Simulation summary

compound; space group; system; functional; remark; surface energy [J/m^2]
CaCdHfS4; P4122; (210)-oriented surface; r2SCAN; -; 0.6
Zr3Nb8C7; P-3m1; (10-13) surface; r2SCAN; -; 2.7
BaSrScGaSnO3; P4/nmm; (001) surface; PBEsol; -; 0.6
KPa2ZrP4; R-3m; (0001)-oriented surface; r2SCAN; -; 0.6
CaLa3Hf2Ru2O12; P1; (100) surface; r2SCAN; -; 1.4
SnSi9; Cc; (110) surface; r2SCAN; may be polar; 1.3
Ba5Sn4O13; P4/mmm; (112)-oriented surface; r2SCAN; -; 1.7
La4Rh3; I-43d; (110) surface; r²SCAN+rVV10; -; 1.1
Zr3Ni2Si3; P-62m; (30-32) surface, no spin; r2SCAN; -; 1.8
PbMgI4; P2/m; (11-1) surface; r²SCAN+rVV10; -; 0.2
IrOsSbTeSeS; Pc; (001)-oriented surface; r2SCAN; may be polar; 1.1
K7NaSn8O12; R3; (02-21) surface; r2SCAN; perhaps lowered by a distortion; 0.6
Zr3C2As2; R-3m; (0001)-oriented surface; PBEsol; -; 0.3
RhAs11S12Br12; P1; (001) surface; r²SCAN+rVV10; -; 0.2
Sr2Mg3Se5; C2/m; (31-2)-oriented surface; r²SCAN+rVV10; -; 0.5
RbAlO2 (rubidium aluminate); Fd-3m; (111)-oriented surface, different surface termination; r2SCAN; -; 1.1
LiMgMnIn12Ga2As16; Fmm2; (010)-oriented surface; r²SCAN+rVV10; -; 0.7
Mg16Sb8N23Cl; P1; (010)-oriented surface; r2SCAN; -; 1.0
CsHfReN4; Pna21; (100)-oriented surface; r²SCAN+rVV10; may be polar; 0.9
B2 MgAg; Pm-3m; (111)-oriented surface; r2SCAN; -; 1.1
TiNbAl; I4mm; (105)-oriented surface; PBEsol; -; 2.0
Na2Ca11Mg21Ga2O36; P-3m1; (0001)-oriented surface; r2SCAN; may be polar; 2.5
CaCoSi2; Cmcm; (010)-oriented surface, without spin polarization; r2SCAN; -; 1.2
MgPdTeO6; P42nm; (211)-oriented surface; r2SCAN; may be polar; 1.5
Bi7As9O24; P1; (010) surface; r2SCAN; -; 0.1
Sc3BO6; Pnma; (011) surface; r2SCAN; -; 1.5
CaCdPd2Sn4O12; Pmmm; (021)-oriented surface; r²SCAN+rVV10; -; 1.3
Sc2Ti19Al39; Pmmm; (001)-oriented surface; r2SCAN; -; 1.4
PtIn; Pm-3m; (111)-oriented surface; r2SCAN; -; 0.8
HoTe3 (holmium tritelluride); P21; (001)-oriented surface; r²SCAN+D4; -; 0.1
TiSi2AsPS2; Pnma; (100)-oriented surface; r2SCAN; -; 0.0
Cs2GeCl4; C2/m; (20-1) surface; r²SCAN+rVV10; -; 0.2